{"formula": "Sr₂BiVO₆", "sg": "Cmc2₁", "xc": "r2SCAN", "density [g/cm³]": 5.33, "energy above competing phases [meV/atom]": -2, "cohesive energy [eV/atom]": 5.42}
{"formula": "Mg₃Zn₁₂SiTe₁₆", "sg": "I4̄m2", "xc": "r2SCAN", "density [g/cm³]": 5.06, "energy above competing phases [meV/atom]": 71, "cohesive energy [eV/atom]": 2.55}
{"formula": "LaOS", "sg": "Cmce", "xc": "r2SCAN+rVV10", "density [g/cm³]": 5.35, "energy above competing phases [meV/atom]": -1, "cohesive energy [eV/atom]": 6.33}
{"formula": "CaMgPd", "sg": "Pnma", "xc": "r2SCAN", "density [g/cm³]": 4.23, "energy above competing phases [meV/atom]": -22, "cohesive energy [eV/atom]": 3.23, "states at Fermi level [per eV per atom]": 0.40}
{"formula": "Fe₆GeSi", "sg": "P4/mmm", "xc": "r2SCAN", "density [g/cm³]": 7.77, "energy above competing phases [meV/atom]": 37, "cohesive energy [eV/atom]": 4.68, "states at Fermi level [per eV per atom]": 0.66}
{"formula": "CuIn₃Sb₂Te₂", "sg": "Cmm2", "xc": "r2SCAN+rVV10", "density [g/cm³]": 5.81, "energy above competing phases [meV/atom]": 26, "cohesive energy [eV/atom]": 3.08}
{"formula": "CsMo₂TcS₃", "sg": "P2₁/m", "xc": "r2SCAN", "density [g/cm³]": 5.13, "energy above competing phases [meV/atom]": 18, "cohesive energy [eV/atom]": 4.76, "states at Fermi level [per eV per atom]": 0.31}
{"formula": "Ca₇ZnF₁₆", "sg": "Fm3̄m", "xc": "PBE0", "density [g/cm³]": 3.41, "energy above competing phases [meV/atom]": 33}
{"formula": "La4Pd8Pt12Si12H", "sg": "Pm", "case": "no spin", "xc": "r2SCAN", "density [g/cm³]": 10.88, "cohesive energy [eV/atom]": 5.62, "states at Fermi level [per eV per atom]": 0.278}
{"formula": "NdVO4", "sg": "I41/amd", "xc": "HSE06", "density [g/cm³]": 4.96, "energy above competing phases [meV/atom]": -258}
{"formula": "hexaindium heptasulfide", "sg": "P2₁/m", "xc": "r2SCAN+rVV10", "density [g/cm³]": 5.09, "energy above competing phases [meV/atom]": 13, "cohesive energy [eV/atom]": 3.60}
{"formula": "Cu₄FeS₄", "sg": "I4̄2m", "xc": "r2SCAN", "density [g/cm³]": 4.86, "energy above competing phases [meV/atom]": 4, "cohesive energy [eV/atom]": 3.94, "states at Fermi level [per eV per atom]": 0.30}
{"formula": "MnVTe₃", "sg": "R3̄", "xc": "r2SCAN+rVV10", "density [g/cm³]": 6.33, "energy above competing phases [meV/atom]": 60, "cohesive energy [eV/atom]": 3.65, "states at Fermi level [per eV per atom]": 0.74}
{"formula": "LuZnGaO4", "sg": "R3m", "xc": "r2SCAN", "density [g/cm³]": 7.42, "energy above competing phases [meV/atom]": 40, "cohesive energy [eV/atom]": 5.44}
{"formula": "Sr₂V₃O₉", "sg": "Cc", "xc": "r2SCAN+U+rVV10", "density [g/cm³]": 4.30, "energy above competing phases [meV/atom]": -8}
{"formula": "SrSc2Pt3", "sg": "Pnma", "xc": "r2SCAN", "density [g/cm³]": 10.16, "energy above competing phases [meV/atom]": 110, "cohesive energy [eV/atom]": 5.55, "states at Fermi level [per eV per atom]": 0.55}